| formula | functional | remark | energy change on segregation from the lowest-energy site in bulk Mo (negative if energetically favourable) [eV] |
|---|---|---|---|
| Ti diffusion along the Σ3 (110) twist grain boundary in bcc Mo | RPBE | the same calculation in r2SCAN missed its lab check | 0.14 |